Simulation summary

Li3MgRe2Pd18 [I4mm] by N12 → density of states within about 0.4 eV of the Fermi level 0.974 states/eV per atom
Bi2Hf [Pnma] by OFR2 → density of states within about 0.4 eV of the Fermi level 0.309 states/eV per atom